ordered HgSe₀.₂₅Te₀.₇₅ in No. 160, -4.5% biaxial strain parallel to (0001) / GGA-PBEsol / strain along the (0001) plane normal: 3.999 %